crystal  space group  functional  result
La3Pd4Cu2  C2/m, no. 12  r²SCAN  ε2^inter(0.5 eV) 43; ε2^inter(0.75 eV) 32; ε2^inter(1 eV) 32; ε2^inter(1.25 eV) 18; ε2^inter(1.5 eV) 14; ε2^inter(2 eV) 15
YMgNi2Ga2  P-3m1, no. 164  r²SCAN  ε2^inter(0.5 eV) 44; ε2^inter(0.75 eV) 39; ε2^inter(1 eV) 25; ε2^inter(1.25 eV) 24; ε2^inter(1.5 eV) 20; ε2^inter(2 eV) 12
Co3Ga2Ge  Cmmm  r²SCAN  ε2^inter(3 eV) 8.6; ε2^inter(5 eV) 14
Li15Pd4  I-43d  r²SCAN  ε2^inter(0.5 eV) 98; ε2^inter(0.75 eV) 53; ε2^inter(1 eV) 31; ε2^inter(1.25 eV) 21; ε2^inter(1.5 eV) 12; ε2^inter(2 eV) 5.6
Hf5Sn3O  P63/mcm  r²SCAN  ε2^inter(0.5 eV) 56; ε2^inter(0.75 eV) 32; ε2^inter(1 eV) 22; ε2^inter(1.25 eV) 20; ε2^inter(1.5 eV) 17; ε2^inter(2 eV) 20
InZrS2  R-3m, no. 166  r²SCAN+rVV10  ε2^inter(3 eV) 6.8; ε2^inter(5 eV) 4.9
Nb5GaB2  I4/mcm  r²SCAN  ε2^inter(0.5 eV) 64; ε2^inter(0.75 eV) 45; ε2^inter(1 eV) 36; ε2^inter(1.25 eV) 35; ε2^inter(1.5 eV) 29; ε2^inter(2 eV) 23
Yb2Pt  Pnma, no. 62  r²SCAN  ε2^inter(3 eV) 6.3; ε2^inter(5 eV) 5.3
Mg10Ag3Au3  P-62m, no. 189  r²SCAN  ε2^inter(3 eV) 4.7; ε2^inter(5 eV) 2.4
NbCoIr  P6_3/mmc, no. 194  r²SCAN  ε2^inter(0.5 eV) 37; ε2^inter(0.75 eV) 33; ε2^inter(1 eV) 28; ε2^inter(1.25 eV) 36; ε2^inter(1.5 eV) 31; ε2^inter(2 eV) 34
Ba5LaO6  C2/m, no. 12  r²SCAN  ε2^inter(3 eV) 0.18; ε2^inter(5 eV) 1.5
La2CuGa3Al4  P-4m2, no. 115  r²SCAN  ε2^inter(3 eV) 21; ε2^inter(5 eV) 8.0